First-principles data

Calculations on amorphous-phase Ru60W15N25 (melted and then quenched) with DFT-PBEsol (remark: a learned potential made the glass) yield a shortest d(W–W) of 2.68 Å, a shortest W–N distance of 1.88 Å, a shortest W–Ru distance of 2.42 Å, a shortest d(N–N) of 2.38 Å, a shortest N–Ru distance of 1.90 Å and a shortest d(Ru–Ru) of 2.42 Å.